Simulation summary

optB88-vdW//rev-vdW-DF2 run on SiIOC(CH3)(CHC(CH3)(O))(a) fragmentation to acac(a) + SiI(a) on (011)-oriented IrSi with a terminating layer of Si (axes chosen so that b < a < c), acac: acetylacetonate (remark: not checked against measurements; an adsorbate has partly split) finished: reaction energy (each species adsorbed separately) = 0.85 eV